First-principles data

Formula  Symmetry  System  Theory  Remark  ¹³C isotropic hyperfine parameter a_iso [MHz]  Anisotropic ¹³C HFC A_aniso (A∥ = A_iso + 2A_aniso) [MHz]  Local spin population from Voronoi analysis [electrons]  net s-electron spin within the atom's projector augmented-wave sphere [electrons]  Atomic p spin population ρp (PAW sphere) [electrons]
4H-silicon carbide  #186  Si-site vacancy, 4H polytype, charge -3, spin 1/2, on the quasi-cubic site of Si, about Cs symmetry, nucleus: C with 3 Si at 1.83 to 1.84 Å, with the most spin  HSE06  -  115  57.9  0.665  0.027  0.330
cubic diamond (carbon)  -  O–vacancy pair, charge -1, spin 3/2, about Cs symmetry, nucleus: C with 4 C at 1.54 to 1.56 Å, 4.71 Å from the atom with the most spin, mean of 2 alike  HSE06  the ground state is unsure  9.65  1.28  0.029  0.004  0.018